Simulation summary

bare monoclinic HfO2(001), surface Hf atom (bonded to 5 O, and to Cl of the adsorbate; 0.9 Å below the adsorbate-free surface's top heavy atom; one of 2 alike) beside intact adsorbed AlCl3, coverage 0.95 per nm²
functional: PBEsol ΔSCF on r2SCAN+rVV10 geometries
remark: its lab check passed, but had no case like this; the surface is metastable, as it has a lower form; its calibration, in a metal, may not carry over; at best metastable, as a reacted form is lower; less sure for a transition metal in a compound
Hf 4f7/2 BE (vs. E_vac of the adsorbate-free surface, one-point calibration to experiment): 21.90 eV